1. rhombohedral GeSb$_2$Se$_2$Te$_2$ [R3m, no. 160]: LDA bulk modulus 46 GPa
2. rhombohedral PbCaS$_2$ [R$\bar{3}$m, no. 166]: PET-OMAD-S (machine-learned potential) bulk modulus 57 GPa
3. hexagonal ordered Ge$_{1.5}$Si$_{1.5}$N$_4$ [P$\bar{6}$, no. 174]: PET-OMat-S+D3(BJ) (machine-learned potential) bulk modulus 202 GPa
4. tetragonal Al$_2$AgCuSe$_4$ [I$\bar{4}$, no. 82]: PET-MAD-S 1.6+D3(BJ) (machine-learned potential) bulk modulus 64 GPa
5. orthorhombic Ti$_3$Hf$_3$N$_4$O$_6$ [Amm2, no. 38]: LDA bulk modulus 202 GPa
6. monoclinic SnSiS$_2$Se$_2$ [Pm, no. 6]: PET-OMat-S+D3(BJ) (machine-learned potential) bulk modulus 36 GPa
7. trigonal Ti$_2$Hf$_3$SiC$_6$ [P31m, no. 157]: PET-OMAD-S (machine-learned potential) bulk modulus 184 GPa
8. monoclinic TiZrSi$_2$Ge$_2$ [P2, no. 3]: PET-OMat-S (machine-learned potential) bulk modulus 116 GPa
9. cubic Nb$_4$CN$_3$ [Pm$\bar{3}$m, no. 221]: r²SCAN bulk modulus 322 GPa
10. hexagonal Ru$_6$ThLaB$_4$ [P6/mmm, no. 191]: PET-MAD-S 1.6 (machine-learned potential) bulk modulus 208 GPa
11. orthorhombic Co$_2$MnWP$_2$ [Pmn2$_1$, no. 31]: SevenNet-l3i5 (machine-learned potential) bulk modulus 227 GPa
12. ZrTiSi2 [Pmn21]: GGA-PBE bulk modulus 143 GPa
13. monoclinic Sn$_3$Ge$_4$Si$_2$C [Cm, no. 8]: GFN1-xTB (tight binding) bulk modulus 74 GPa
14. ilmenite-type LN [R$\bar{3}$, no. 148]: vdW-DF2 bulk modulus 79 GPa [lab value: LiNbO3 (R3c): bulk modulus 115.4 GPa (single crystal, 298 K, constant E, Reuss value from measured single-crystal elastic constants)]
15. monoclinic GaIn$_2$AlP$_4$ [Pm, no. 6]: GGA-PBEsol bulk modulus 76 GPa
16. orthorhombic PtPdS$_2$ [Pmm2, no. 25]: GGA-PBEsol bulk modulus 130 GPa